DFT results

Crystal, Space group, System, Theory, Remark, Result
tetragonal BiGa, #129, -, PBEsol, -, lattice parameter along the a axis 4.675 angstrom; unit-cell parameter c 4.705 angstrom; theoretical density 9.003 g/cm³; mean NN distance 2.955 angstrom; shortest interatomic distance 2.955 angstrom
HfTiSi6O16, C2, -, r2SCAN, doubtful: it includes the strain energy of another functional's geometry, ΔH_mix relative to TiSi3O8 (C2) and HfSi3O8 (C2) -0.844 meV/atom
rhombohedral AlIn2N5Sc2, #160, "neutral interstitial N, 40-atom supercell", PBE, doubtful, M_tot per cell 0.374 μB; largest on-site spin moment 0.117 μB
Ir2PdNi3Si3, Amm2, -, PBEsol, -, D(E) averaged from about 0.4 eV below to about 0.4 eV above EF 0.468 states/eV per atom; ΔH_mix relative to PdNiSi (P-62m) and IrNiSi (P-62m) -3.677 meV/atom
trigonal PtTe2, #164, -, r²SCAN+D3(BJ), -, D(E) averaged from about 0.4 eV below to about 0.4 eV above EF 0.374 states/eV per atom
rhombohedral AlGa2In2Sb5, #160, -, r2SCAN, -, lattice parameter along the a axis 4.465 angstrom; unit-cell parameter c 54.76 angstrom; theoretical density 5.296 g/cm³; mean NN distance 2.705 angstrom; shortest interatomic distance 2.652 angstrom
Cd3Se2Te, P63mc, "(10-10) surface, 3.8 Å film", r2SCAN, -, mean NN distance 2.618 angstrom; slab thickness d between the centres of the outermost atoms 2.373 angstrom; shortest interatomic distance 2.580 angstrom
monoclinic Br3Sb, #12, "atomically thin sheet, 1L nanosheet", PBE+D3(BJ), -, IP 6.7 eV
orthorhombic AuCuSn2, #58, -, PET-OMat-S (machine-learned potential), without LO-TO splitting, maximum zone-center phonon frequency (no LO-TO splitting) 204 cm-1
α-quartz GeO2, P3221, "(0001) surface, 5.7 Å film", PET-OMat-S (machine-learned potential), -, specific surface energy 1.5 J/m²
L12 Ag3Mg, Pm-3m, "(111) surface, 7.2 Å film", PBE, -, mean NN distance 2.935 angstrom; slab thickness d between the centres of the outermost atoms 4.934 angstrom; shortest interatomic distance 2.928 angstrom
orthorhombic CsO, #71, "substitutional N impurity at the O site, on 1 of 16 sublattice sites", PBEsol, -, M_tot per cell 1 μB; largest on-site spin moment 0.305 μB